Calculations on a WC-type NbN(112̄0) slab (slab thickness = 5.9 Å) with DFT (PBE) (remark: doubtful: it includes the strain energy of another functional's geometry) yield a surface energy per unit area of 3.00 J/m^2.